Relaxed structures from a DFT study of a free-standing (001) film of 6 cation layers cut from tetragonal (P42/nmc) ZrO2; indexed on a 3.6 × 3.6 × 5.2 Å cell, with 1 NH3 taken up on each face per 26 Å² cell

They can include metastable forms, forms that only their symmetry keeps from distorting, and reference structures, such as a clean host or a free molecule. Many lattices were held, and may come from another functional. Learned potentials proposed many of the starting structures, and made any amorphous part.

A film (6 H, 2 N, 24 O and 12 Zr atoms), relaxed in r2SCAN+rVV10:
44
Lattice="5.0837 0 0 0 5.0837 0 0 0 31.6" pbc="T T F"
H 3.515 1.409 6.999
H 4.715 0.388 7.416
N 4.058 1.066 7.782
O 1.568 1.703 8.214
H 2.677 2.919 8.196
O 3.363 3.611 8.393
Zr 0.024 2.498 9.15
Zr 2.566 0.282 9.305
O 0.741 4.332 9.688
O 3.821 1.555 10.47
O 1.278 1.512 10.754
O 3.319 4.219 11.104
Zr 0.015 0.139 11.692
Zr 2.603 2.542 12.034
O 0.777 3.556 12.532
O 3.879 1.155 13.074
O 1.332 1.183 13.335
O 3.331 3.552 13.787
Zr 0.067 2.535 14.348
Zr 2.609 0.167 14.665
O 0.792 4.231 15.209
O 3.877 1.536 15.706
O 1.334 1.533 15.949
O 3.333 4.234 16.44
Zr 0.07 0.16 16.986
Zr 2.606 2.542 17.305
O 0.791 3.548 17.861
O 3.873 1.179 18.329
O 1.335 1.15 18.576
O 3.338 3.567 19.101
Zr 0.05 2.527 19.619
Zr 2.598 0.164 19.956
O 0.851 4.172 20.557
O 3.824 1.532 20.939
O 1.257 1.521 21.155
O 3.372 4.292 21.883
Zr 0.066 0.185 22.32
Zr 2.402 2.597 22.484
O 0.911 3.683 23.227
O 1.48 1.063 23.718
N 4.006 1.744 23.682
H 4.786 2.394 23.832
H 1.965 0.309 24.061
H 3.761 1.39 24.601

A film (6 H, 2 N, 24 O and 12 Zr atoms), relaxed in r2SCAN+rVV10:
44
Lattice="5.0837 0 0 0 5.0837 0 0 0 31.4" pbc="T T F"
H 1.159 4.092 6.982
H 2.18 2.893 7.399
N 1.503 3.549 7.766
O 0.866 0.955 8.199
H 4.733 4.929 8.177
O 4.041 4.243 8.375
Zr 0.07 2.5 9.134
Zr 2.287 5.041 9.289
O 3.321 1.782 9.671
O 1.015 3.786 10.453
O 1.058 1.246 10.74
O 3.436 4.287 11.086
Zr 2.431 2.509 11.677
Zr 0.028 5.004 12.018
O 4.096 1.745 12.518
O 1.414 3.73 13.055
O 1.386 1.193 13.323
O 4.099 4.273 13.77
Zr 0.033 2.458 14.334
Zr 2.406 5.001 14.65
O 3.427 1.726 15.201
O 1.037 3.734 15.682
O 1.037 1.193 15.943
O 3.426 4.265 16.424
Zr 2.404 2.459 16.977
Zr 0.032 4.998 17.29
O 4.086 1.718 17.871
O 1.379 3.732 18.296
O 1.412 1.19 18.576
O 4.084 4.27 19.091
Zr 0.024 2.462 19.61
Zr 2.44 5.05 19.95
O 3.456 1.713 20.589
O 1.068 3.791 20.872
O 0.993 1.258 21.173
O 3.381 4.263 21.889
Zr 2.284 2.504 22.349
Zr 0.076 5.036 22.478
O 0.988 3.59 23.447
N 4.013 1.689 23.484
O 1.522 1.007 23.718
H 4.788 2.338 23.662
H 2.059 0.283 24.048
H 3.694 1.436 24.418

A film (6 H, 2 N, 24 O and 12 Zr atoms), relaxed in r2SCAN+rVV10:
44
Lattice="5.0837 0 0 0 5.0837 0 0 0 33.3" pbc="T T F"
H 0.513 3.857 6.998
H 0.633 0.303 7.629
H 1.907 4.325 7.783
N 0.885 4.409 7.762
O 3.476 4.781 8.873
O 0.962 1.961 9.164
Zr 4.908 3.629 9.758
Zr 2.369 0.889 10.095
O 3.614 2.379 10.596
O 1.268 4.39 11.012
O 3.85 4.791 11.499
O 1.525 1.706 11.946
Zr 2.745 3.296 12.43
Zr 0.198 0.469 12.807
O 4.055 2.042 13.296
O 1.281 4.001 13.771
O 3.793 4.433 14.147
O 1.014 1.307 14.64
Zr 4.876 2.896 15.116
Zr 2.336 0.057 15.501
O 3.56 1.641 15.978
O 1.255 3.595 16.477
O 3.827 4.032 16.824
O 1.522 0.901 17.324
Zr 2.745 2.486 17.8
Zr 0.206 4.731 18.187
O 4.068 1.237 18.661
O 1.288 3.193 19.155
O 3.799 3.626 19.53
O 1.025 0.499 20.007
Zr 4.883 2.073 20.493
Zr 2.337 4.329 20.874
O 3.555 0.837 21.355
O 1.231 2.833 21.803
O 3.814 3.236 22.29
O 1.469 0.162 22.707
Zr 2.713 1.652 23.207
Zr 0.174 3.995 23.544
O 4.121 0.58 24.138
O 1.605 2.843 24.429
N 4.195 3.212 25.537
H 3.173 3.298 25.516
H 4.446 2.234 25.667
H 4.567 3.763 26.302

A film (6 H, 2 N, 24 O and 12 Zr atoms), relaxed in r2SCAN+rVV10:
44
Lattice="5.0837 0 0 0 5.0837 0 0 0 32" pbc="T T F"
H 1.125 0.058 7.023
H 2.071 3.895 7.477
N 1.381 4.558 7.811
O 3.926 0.243 8.205
H 4.639 0.944 8.237
O 0.765 1.968 8.694
Zr 4.964 3.707 9.189
Zr 2.287 0.878 9.439
O 3.332 2.62 9.703
O 1.218 4.4 10.55
O 3.816 4.884 10.83
O 1.603 1.668 11.365
Zr 2.73 3.33 11.76
Zr 0.198 0.462 12.197
O 4.164 2.147 12.527
O 1.308 3.984 13.187
O 3.79 4.48 13.48
O 0.936 1.262 14.064
Zr 4.876 2.922 14.447
Zr 2.332 0.044 14.872
O 3.477 1.706 15.244
O 1.239 3.568 15.858
O 3.838 4.059 16.142
O 1.6 0.837 16.755
Zr 2.746 2.499 17.128
Zr 0.202 4.704 17.552
O 4.141 1.281 17.935
O 1.288 3.147 18.52
O 3.77 3.642 18.813
O 0.915 0.396 19.472
Zr 4.88 2.081 19.802
Zr 2.349 4.297 20.239
O 3.476 0.874 20.635
O 1.263 2.743 21.17
O 3.861 3.226 21.45
O 1.746 5.006 22.297
Zr 2.792 1.664 22.561
Zr 0.114 3.92 22.811
O 4.313 0.574 23.306
H 0.439 1.599 23.763
O 1.153 2.299 23.795
N 3.698 3.068 24.189
H 3.008 3.731 24.524
H 3.954 2.484 24.977
